Simulation summary

With r²SCAN on HSE06 geometries, we obtain for a complex of a F-for-C substitution and a Ti-for-Si substitution (FC–TiSi) in 4H-SiC (4H polytype, charge 0, spin 1/2, on the hexagonal site of Si and the quasi-cubic site of C, about Cs symmetry, nucleus: Si with 4 C at 1.87 to 1.90 Å, 3.25 Å from the atom with the most spin, mean of 2 alike) (remark: the isotropic part lacks core polarization) a Fermi-contact hyperfine coupling a for silicon-29 of -8.74 MHz and a ²⁹Si dipolar hyperfine coupling T (A∥ = a_iso + 2T) of -0.57 MHz.